Computed values

Formula; Symmetry; Case; Functional; Remark; Result
Al3GaAs4; P-43m; -; LDA; -; "Vickers hardness predicted by an empirical model 6.570 GPa; longitudinal sound velocity vl (polycrystalline) 5.617 km s⁻¹; vt (polycrystal) 3.222 km s⁻¹; θD from elastic constants 378.5 K"
tetragonal ordered Hf₀.₅Zr₀.₅Ag; P4mm; (110) face, 12.1 Å film; r2SCAN; -; surface energy γ 1.68 J/m2
tetragonal Ga₅HfMg₂; I4/mmm; (100) face, 6.0 Å film; HSE06; -; electron work function 4.04 eV
CuGaOS; P21/c; (001) surface, 8.8 Å film; r2SCAN+SOC; -; calculated band-gap energy 1.47 eV
rhombohedral Te₄O₉; R3̄; antimony-for-tellurium substitution (6-fold site), 1 in 8; LDA; doubtful: the moment doesn't fit the electron count, so bands are partly filled on this k-mesh; "total spin moment per cell 0.540 Bohr magnetons; maximum spin magnetic moment on a single atom 0.023 Bohr magnetons"
In2Ga3As3Sb2; Imm2; -; r2SCAN; -; "cell length a 4.243 Å; unit-cell parameter b 21.39 Å; length of lattice vector c 6.034 Å; ρ_calc 5.501 g/cm³; avg. NN distance rNN 2.544 Å; minimum interatomic distance 2.469 Å"
cubic ordered Ta₀.₅Nb₀.₅W; Fm3̄m; (110) face, 9.1 Å film; HSE06; -; electronic density of states near the Fermi level (within about 0.2 eV) 0.685 states/eV per atom
cubic Co₄IrZr; F4̄3m; rhodium-for-cobalt substitution, 1 in 16; HSE06; -; "electronic density of states near the Fermi level (within about 0.4 eV) 0.430 states/eV per atom; DOS spin polarization near EF -8.21 %; total spin moment per cell 29.65 Bohr magnetons; maximum spin magnetic moment on a single atom 2.120 Bohr magnetons"
tetragonal NbTi₂Ge₂; P4/mbm; (100) face, 6.8 Å film; PBEsol; -; surface energy γ 2.51 J/m2
Ge3P4; P-43m; B substituting for Ge, 1 in 24; vdW-DF-C09; doubtful: it includes the strain energy of another functional's geometry; ΔE_sub 0.58 eV
monoclinic Tl₂CaBr₄; C2/m; -; LDA; doubtful: it includes the strain energy of another functional's geometry; ΔEf -1.51 eV per atom
Cs2PdH6; Fm-3m; -; HSE06; -; calculated band-gap energy 4.42 eV
orthorhombic InTi₃O; Cmcm; -; r2SCAN; -; volume 14.9 Å³/atom
tetragonal SnAu₂BaSb; I4̄m2; (100) face, 4.7 Å film; r2SCAN; -; surface energy γ 0.56 J/m2
PtSe₂; -; 2D slab; PBEsol; -; "calculated largest Eg near the Fermi energy 1.369 eV; calculated occupied-unoccupied gap 1.369 eV"
hexagonal Rh₆SrSb₃As; P6̄m2; nickel-for-rhodium substitution (11-fold site), 1 in 18; HSE06; -; electronic density of states near the Fermi level (within about 0.4 eV) 0.347 states/eV per atom